DFT results

formula  case  theory  remark  mean ICOHP per H-N bond, added H with 1 N neighbors [eV]  mean ICOBI per H–N bond, added H with 1 N neighbors
initially clean β-Si3N4(10-10) surface after adsorption of 1.5 HF molecules per nm²  1.32 nm² slab cell  r2SCAN+rVV10  a rebuilt layer, which a real surface needn't reach; from a provisional projection  -8.61  0.82
AlN(10-10), with one F on each top Al and one H on each top N, after adsorbing 6.5 HF per nm²  0.93 nm² cell  r2SCAN+rVV10  a rebuilt layer, which a real surface needn't reach; from a provisional projection  -9.18  0.83